Ag₂CdGeSe₂Te₂ [Fmm2, #42] / HSE12s / electron band mass: 0.09 mₑ
ordered Mg₀.₂₅Cd₀.₂₅Zn₀.₅Se [Pmm2, #25] / LDA / electron band mass: 0.10 mₑ
LiYTe₂ [P3̄m1, #164] / SCAN+rVV10 / electron band mass: 0.48 mₑ
Na₂LiAg₂AuC₆ [C2, #5] / r2SCAN (remark: doubtful) / electron band mass: 0.37 mₑ
Zn5STe4 [I-4] / PBEsol / electron band mass: 0.10 mₑ
Na2AgPO4 [I-42m] / PBEsol+D3(BJ) / electron band mass: 0.46 mₑ
Rb₂Na₂HfS₄ [C222, #21] / HISS+SOC / electron band mass: 0.51 mₑ
ordered Cd₀.₂Hg₀.₂Zn₀.₆S [Imm2, #44] / r2SCAN / electron band mass: 0.16 mₑ
ordered Mg₀.₄Zn₀.₆S₀.₄Te₀.₆ [R3m, #160] / HSE06 / electron band mass: 0.22 mₑ
KLiCdO₂ [P3m1, #156] / r2SCAN / electron band mass: 0.34 mₑ
Zn4SSe2Te [P3m1] / r2SCAN / electron band mass: 0.15 mₑ
CaCd₂ZnTe₄ [R3m, #160] / r2SCAN / electron band mass: 0.13 mₑ
ordered Sc₀.₂₅In₀.₂₅Al₀.₅N [Cm, #8] / PBEsol / electron band mass: 0.60 mₑ
BiAlF₆ [R3̄, #148] / vdW-DF3-opt2 (remark: doubtful: it relaxed to a cell whose proportions differ from the given one's by over 8%) / electron band mass: 0.94 mₑ
As₄Se₃SBr₄ [Cm, #8] / TASK / electron band mass: 0.56 mₑ
ordered Ba₀.₇₅Ca₀.₂₅Te [P4/mmm, #123] / r2SCAN+D3(BJ) / electron band mass: 0.39 mₑ